Calculated properties

Compound	Symmetry	System	Theory	Remark	Defect formation energy [eV]
tetragonal HfZrCu2Sn4	P4mm, #99	neutral interstitial Cu (Cu_i), pure-element reservoirs, 32-atom supercell	r²SCAN+D3(BJ)	-	1.04
L10 CoNi	P4/mmm	neutral Co vacancy, 32-atom cell, Co-rich	N12	doubtful: it includes the strain energy of another functional's geometry	1.69
monoclinic Mg2Y3Au3Zn	Cm, #8	neutral vacant Au site (Va_Au) (next to 2 Mg, 6 Y and 1 Zn), pure-element reservoirs, 27-atom supercell	HSE06	doubtful: it includes the strain energy of another functional's geometry	2.40
rhombohedral RuCo3Ge3Si	R3, #146	neutral Ru-on-Ge antisite defect (Ru_Ge), pure-element reservoirs, 32-atom supercell	LDA	doubtful: it includes the strain energy of another functional's geometry	1.64